Computed values

MgO (magnesium oxide), migration of the Cl_O–V_O pair, path: the lowest for long-range travel, charge +3 by HSE06 (remark: a rival form or path lies close; an unconfirmed saddle; not checked against measurements) => pressure derivative of the migration barrier, dE_m/dP 4.8 Å^3, lowest slope of migration energy vs. tensile biaxial strain in the (001) plane among hop orientations -116 meV/%, highest slope of migration energy vs. tensile biaxial strain in the (001) plane among hop orientations -44 meV/%, minimum strain derivative of the migration barrier over orientations, uniaxial stress along [110] (tensile strain positive) -167 meV/%, (∂Em/∂ε)_max over orientations, uniaxial stress along [110], tension positive 56 meV/%
GaN (gallium nitride), Fe on the Ga site (Fe_Ga), charge -1, spin 2, about Cs symmetry, nucleus: Ga with 4 N at 1.90 to 1.96 Å, 3.18 Å from the atom with the most spin, mean of 2 alike by HSE06 (remark: the isotropic part lacks core polarization) => ⁶⁹Ga A-tensor eigenvalue of least magnitude 3.00 MHz, ⁶⁹Ga principal hyperfine coupling constant (second largest in magnitude) 3.79 MHz, ⁶⁹Ga principal hyperfine coupling constant (largest in magnitude) 4.86 MHz
α-gallium oxide (R-3c), Fe on the Ga site (Fe_Ga), neutral defect with 5 unpaired electrons, concentration 1 × 10²⁰ cm⁻³ by HSE06 (partly with r2SCAN force constants) + T-matrix and Boltzmann transport (remark: the same calculation in r2SCAN missed its lab check; leaves out scattering by the defect's spin or reorientation) => mean rate of pure mass-difference scattering of phonons by defects at 1.5 THz 0.010 ns⁻¹, mean rate of pure mass-difference scattering of phonons by defects at 2 THz 0.035 ns⁻¹, mean rate of pure mass-difference scattering of phonons by defects at 3 THz 0.24 ns⁻¹, mean rate of pure mass-difference scattering of phonons by defects at 4 THz 1.5 ns⁻¹, mean rate of pure mass-difference scattering of phonons by defects at 6 THz 4.2 ns⁻¹, mean rate of pure mass-difference scattering of phonons by defects at 8 THz 6.0 ns⁻¹
(101) surface of α-cristobalite SiO₂ with 4.9 fluorine atoms per square nanometer, etch step (*O)SiF3 + FNO(g) → *ONO + SiF4(g) (FNO breaking the last Si-O back bond; once the site has reacted with 2 HF), computational cell spanning 1.63 nm² in the surface plane by rev-vdW-DF2//r2SCAN+rVV10 (remark: r2SCAN+rVV10 missed its lab check on barriers; a lower path may exist) => reaction barrier measured from the adsorbed initial state 0.69 eV, TS energy relative to isolated reactants 0.22 eV, reverse activation energy relative to the adsorbed products 0.52 eV
gas-phase dissociative electron attachment e⁻ + CoCp(C2H4) → Co(C2H4)⁻ + Cp by PBE0-D3(BJ)//ωB97X-D3(BJ) (remark: not checked against measurements; a ground state's spin is unsure) => thermodynamic threshold energy at 0 K 3.49 eV
baddeleyite-type hafnium oxide, interstitial B atom (Bᵢ), charge 0, spin 1/2, about C1 symmetry, nucleus: Hf with 7 O at 2.06 to 2.36 Å and 1 B at 2.39 Å, 2.39 Å from the atom with the most spin by DD-PBE0 on HSE06 geometries (remark: this charge is never the stable one) => Voronoi atomic spin population ρ -0.014 electrons
gas-phase BrCN fragmenting into CN and atomic bromine, parent molecule: cyanogen bromide by r2SCAN-D4//ωB97X-D3(BJ) (remark: not checked against measurements) => bond cleavage energy at 0 K 3.83 eV
monoclinic HfO₂(001) slab supported on non-crystalline SiO₂, O atom (bonded to 1 Si at 1.64 Å and 2 Hf at 2.15 to 2.23 Å; 2.2 Å from the defect's centre; 0.1 Å into the amorphous SiO2 from the interface) at an O vacancy with added 2 H (charge 0; 0.3 Å into the amorphous SiO2 from the interface) in a stack by HSE06 ΔSCF (remark: atoms' shifts narrowly missed their lab check; one small model of the interface; atoms move off their sites; includes this model's interface dipole) => O 1s BE shift vs. the mean BE inside defect-free m-HfO₂ 0.84 eV
F on S's site in free-standing monolayer GaS by HSE06 (remark: not checked against measurements) => E_f(q=0), references F₂ gas and α-S -0.49 eV
free pair of neutral iron and iodine atoms, lowest-energy state found, separate α and β spatial orbitals by scalar-relativistic CCSD(T) (remark: less sure, as one determinant describes the pair poorly; unlike r2SCAN's) => net unpaired electron count at an internuclear distance of 1.2 Å 1
Hf2Si (I4/mcm), interstitial Si by RPBE + defect scattering theory (remark: not checked against measurements; another form has nearly the same energy) => Tr(Δρ0)/(3c) (c → 0) 35.5 μΩ cm per at.%
reaction Ru(CH2CHCHCH2)(PhEt)* → Ru(cyclo[C(CHCH3)CHCHCHCHCH])(CH2CHCHCH2)* + H* on Ru(0001) precovered with 7.5 NH per nm², 1.59 nm² cell, PhEt: ethylbenzene by harmonic transition-state theory on rev-vdW-DF2 (remark: this method missed its lab check on clean surfaces' barriers; may be too fast, as any rise to the separated fragments isn't counted) => log10(k1/s⁻¹), forward step, T = 200 °C 7.2, log10(k1/s⁻¹), forward step, T = 300 °C 8.2, log10(k1/s⁻¹), forward step, T = 400 °C 8.9, base-10 logarithm of the reaction probability per incident gas molecule at 300 °C, if not blocked by the layer -1.5
InGaZnO₄ (IGZO) (P2/m), N on the O site next to the O vacancy (N_O–V_O), cation-ordered structure, lowest-energy configuration for each charge state by HSE06 (remark: the pair may not be bound; the supercell may bias an open shell's anisotropy; it may have changed its form; not checked against measurements) => shift of the defect formation energy on -1.5% hydrostatic volume change, q = +2, Fermi level pinned at the valence band maximum 132 meV
K₃Hg₁₁ (Immm), crystal structure from r²SCAN, cell edges a, b, c in order of increasing length by PBEsol + Boltzmann transport with a constant relaxation time (remark: the same calculation in r2SCAN missed its lab check on Hall coefficients for a constant mean free path; the mean Hall coefficient's sign depends on the scattering that is assumed) => ordinary RH at 295 K (H ∥ a, low-field limit, negative if electron-like) -7.70 ×10⁻¹⁰ m³/C, normal Hall coefficient at 295 K (low field along b, negative for n-type conduction) 0.847 ×10⁻¹⁰ m³/C, ordinary weak-field Hall coefficient at 295 K with the field along the c axis (negative for electron-like carriers) 0.126 ×10⁻¹⁰ m³/C, direction-averaged initial slope dρ_H/dB of the ordinary Hall resistivity at 295 K (negative if electron-like) -2.24 ×10⁻¹⁰ m³/C
ScAl₇N₈ (Cm), As on the N site (As_N), chemically ordered alloy, 2a site, 4 Al neighbors, mean bond length 1.94 Å, elemental reservoirs by r2SCAN with HSE06 band edges (remark: not checked against measurements) => energy of defect formation with the Fermi level at the gap centre 4.07 eV, favoured charge state with the Fermi energy at the middle of the band gap 0.00 e
C₆H₄NO₂⁻ anion in water, singlet; ligand, in any protonation state: picolinate by ωB97M-V/SMD//B3LYP-D4 with 12 explicit outer waters => mean total intrinsic atomic orbital (IAO) charge of the outer-shell waters -0.38 e
Ir(111) slab with a p(2×2) array of O adatoms in threefold fcc positions (¼ monolayer), N atom (bonded to 3 Ir of the surface) of adsorbed atomic N, at a coverage of 0.98/nm² by r2SCAN ΔSCF on r2SCAN+rVV10 geometries (remark: not checked against measurements) => N 1s binding energy shift relative to N bonded to 3 H in gas-phase NH₃, with the work function of the adsorbate-free surface added -2.69 eV, N 1s BE shift due to initial-state effects, relative to N with bonds to 3 H in NH₃ vapor, with the adsorbate-free surface's WF added 3.25 eV, core-hole screening part of ΔEB(N 1s) relative to N coordinated by 3 H in NH₃(g), with the adsorbate-free work function Φ added -5.94 eV
aqueous-phase ligand substitution step [SiF₄(OH)₂]²⁻ + HF ⇄ [SiF₅(OH)]²⁻ + H₂O by ωB97M-V/SMD//B3LYP-D4 with no outer waters (remark: not checked against measurements, and ωB97M-V/SMD's mean absolute error on binding constants is 8.1 log units) => logarithmic equilibrium constant log K at 25 °C 11.8, standard free energy of reaction (ΔG°_r, 25 °C) -67.1 kJ/mol
gaseous Ti(NEtMe)2, name: bis(ethylmethylamido)titanium by ωB97M-V//ωB97X-D3(BJ) => cation relaxation energy (E_rearranged − E_neutral geometry) -0.54 eV
TiN(111), with a full layer of O in the places of the next N, and H on one O in three, full inhibitor layer of butylphosphonic acid (bound by BuPO3H2 → BuPO3H2*), 1.62 nm² cell, 4.9 molecules per nm² by r2SCAN+rVV10 (remark: some protons have moved) => vdW surface coverage fraction 1, maximum gap diameter, d_max 0.2 angstrom, average height of each molecule's highest atom above the surface 8.9 angstrom
adsorbed CH₃O on the (111) surface of molybdenum, 1.2 nm² of surface per periodic cell by optB88-vdW//rev-vdW-DF2 (remark: the surface itself rearranges; a forced packing, past saturation) => coverage-dependent average formation energy per adsorbate, θ = 14.1 nm⁻², relative to CH₄, H₂O and H₂ in the gas phase 0.69 eV
free pair of neutral carbon and hafnium atoms, energies in the center-of-mass system, collision at zero impact parameter, lowest state found by scalar-relativistic MP2 (remark: not checked against measurements; lacks spin-orbit coupling, which matters here; less sure, as one determinant describes the pair poorly) => minimum interatomic separation R_min in a collision at 30 eV 1.041 angstrom
single N_Al defect 5.7 Å beneath the Al-terminated NiAl(100) surface, N displaced from the lattice site after relaxation by rev-vdW-DF2 (remark: run without spin, though it may be magnetic) => Δz of N from the topmost clean-surface atoms (positive outward) -4.06 angstrom, shift of N from its lattice site 2.30 angstrom, shortest d(N–Ni) 1.87 angstrom, shortest d(N–Al) 1.88 angstrom, q_Bader(N) -1.98 e, maximum host-atom displacement Δr_max 0.41 angstrom
a-Al₂O₃ with OH coverage of 7.2 nm⁻², surface O atom (bonded to H and 2 Al; donating an H bond to O; 2.5 Å below the adsorbate-free surface's top heavy atom) beside intact adsorbed InMe3, at a coverage of 0.90/nm² by r2SCAN ΔSCF on r2SCAN+rVV10 geometries (remark: its lab check passed, but had no case like this; one small patch, and a learned potential made the glass; the surface is metastable, as it has a lower form; at best metastable, as a reacted form is lower; a bond of the surface opens) => oxygen 1s ionisation energy referred to the adsorbate-free surface's vacuum level after calibration against a single measured line 537.78 eV, O 1s BE shift from the substrate signal 1.75 eV, initial-state contribution to the O 1s core-level shift relative to the substrate peak 1.27 eV, O 1s final-state shift vs. the substrate line 0.48 eV